{"formula": "Ta3Nb4", "sg": "I4/mmm", "case": "-0.75% biaxial strain in the (110) plane", "xc": "PBEsol", "density of states within about 0.2 eV of the Fermi level [states/eV per atom]": 1.463, "energy relative to the unstrained cell [meV/atom]": 1.219, "mean in-plane stress, positive in tension [GPa]": -1.623}
{"formula": "InRuZr2", "sg": "P4/mmm, no. 123", "case": "under 8 GPa pressure", "xc": "PBEsol", "density of states within about 0.2 eV of the Fermi level [states/eV per atom]": 0.771, "mean Fermi velocity [10⁵ m/s]": 2.750}
{"formula": "In2Pd2Sc", "sg": "P-3m1, no. 164", "xc": "PET-OMAD-S (machine-learned potential)", "lowest optical phonon at the zone centre (negative if imaginary) [cm⁻¹]": 97.53}
{"formula": "PtSe3TeZr", "sg": "P3m1, no. 156", "case": "with the lattice vectors of HfZrSe3Te", "xc": "r2SCAN+rVV10", "remark": "without LO-TO splitting", "highest zone-center phonon frequency [cm-1]": 251}
{"formula": "Al3Cu2Y", "sg": "P6/mmm, no. 191", "case": "under +4.5% shear between [0001] and [11-20]", "xc": "r2SCAN+SOC", "computed band gap [eV]": 0.0}
{"formula": "Ga2H2Sr", "sg": "P-3m1, no. 164", "xc": "r2SCAN-L", "density of states within about 0.2 eV of the Fermi level [states/eV per atom]": 0.038}
{"formula": "Ti3VCr2N6", "sg": "C2/m", "xc": "SevenNet-0 (machine-learned potential)", "highest zone-centre vibration of the computed cell [cm⁻¹]": 574.4, "energy of mixing from TiCrN2 and TiVN2 in the R-3m structure [meV/atom]": 6.759}
{"formula": "K3LuTe6Y2", "sg": "C2/m, no. 12", "xc": "r2SCAN", "computed band gap [eV]": 1.7}
{"formula": "MgTe", "sg": "F-43m, no. 216", "case": "uniaxial strain ∥ [110]: +2.4%", "xc": "MACE-MPA-0 (machine-learned potential)", "energy relative to the unstrained cell [meV/atom]": 1.846, "uniaxial stress, positive in tension [GPa]": 0.704}
{"formula": "Cl6CsNa2Y", "sg": "R3, no. 146", "xc": "r2SCAN", "lowest optical phonon at the zone centre (negative if imaginary) [cm⁻¹]": 38.42, "mean electronic relative permittivity": 2.538, "long-wavelength refractive index (mean over directions)": 1.593, "birefringence (extraordinary less ordinary index)": -0.007}
{"formula": "La5YCl6", "sg": "Cm", "xc": "LDA", "remark": "doubtful: it includes the strain energy of another functional's geometry", "formation energy [eV/atom]": -1.6}
{"formula": "pyrochlore Ca2O7Ta2", "case": "under 7.5 GPa pressure", "xc": "PBEsol", "remark": "without LO-TO splitting", "highest zone-center phonon frequency [cm-1]": 938}